Calculated properties

MgLaAgSiGe (space group C222<sub>1</sub>)
functional: OFR2
computed band gap: 0.00 eV

ordered W<sub>0.75</sub>Mo<sub>0.25</sub>C (space group Amm2)
functional: DFT-HSE06
computed band gap: 0.00 eV

ZnAl<sub>2</sub>SiN<sub>4</sub> (space group I-42m)
functional: M06
computed band gap: 5.61 eV

intermetallic Ag<sub>2</sub>Sn (space group C2/c)
functional: HISS
computed band gap: 0.00 eV